According to rev-vdW-DF2, Cl in place of one Si atom in the top plane of the Si-terminated C49-TiSi2(021) surface (axes a < c < b, Cl relaxes off the site) (remark: the real surface would probably be partly covered by its own adatoms) has a vertical offset of Cl above the highest atoms of the clean substrate of 0.83 Å, an off-centre displacement of the chlorine atom of 1.71 Å, a shortest Cl–Ti distance of 2.48 Å, a Bader charge on Cl of -0.66 e and a largest shift in a host atom's position of 0.21 Å.